Computed values

We ran HSE06 on r2SCAN geometries on an O atom (bonded to 1 Ga and 2 Zn; to 1 Ga and 3 Zn without the defect; 2.86 Å from the defect) at interstitial H (charge -1; as a hydroxyl; nearest metals Zn at 2.3 Å, Zn at 2.4 Å, Ga at 3.0 Å, In at 3.0 Å and Zn at 3.0 Å) in a-InGaZnO4 (low density, 5.53 g/cc) (remark: such values missed their lab check; a learned potential made the glass; metals trap two of the electrons, and in HSE06 such forms are almost never as stable as charge +1; includes a lasting rearrangement of the glass) and found that its quadrupole coupling C_Q of ¹⁷O is 5.01 MHz.

When a free-standing HfO2 slab (parent phase: polar orthorhombic Pca21, orientation: (111), cation layers: 5) (polar axis c, at +3% biaxial strain, with 1 × (OH⁻ added on the positive face and H⁺ added on the negative face) per 48 Å² cell) is calculated with r2SCAN+rVV10 (remark: not checked against measurements), the mean cation Bader charge in cation layer 1 (counted from the polarization's positive face) is 2.63 e, the mean cation Bader charge in cation layer 2 (counted from the polarization's positive face) is 2.67 e, the mean cation Bader charge in cation layer 3 (counted from the polarization's positive face) is 2.67 e, the mean cation Bader charge in cation layer 4 (counted from the polarization's positive face) is 2.67 e and the mean cation Bader charge in cation layer 5 (counted from the polarization's positive face) is 2.64 e.

When an O atom (bonded to 2 In and 1 Ga; 2.73 Å from the defect) at interstitial H (charge -1; as H on metal; nearest metals In at 1.9 Å, In at 2.0 Å, Ga at 2.6 Å, In at 2.9 Å and Ga at 3.4 Å) in amorphous indium gallium oxide with an atomic In:Ga ratio of 1:1 is calculated with LAK on r2SCAN geometries (remark: such values missed their lab check; a learned potential made the glass; usually not the lowest form at this charge; includes a lasting rearrangement of the glass), the quadrupole coupling C_Q of ¹⁷O is 4.02 MHz.

We ran rev-vdW-DF2 on an adlayer of Me-amd on Sc/Si-terminated ScSi(010) (axes c < a < b) (1.16 nm² cell, Me-amd: N,N'-dimethylacetamidinate) and found that its work function (3.4 per nm²) is 2.02 eV and its mean Bader charge per adsorbate (3.4 per nm²) is -0.75 e.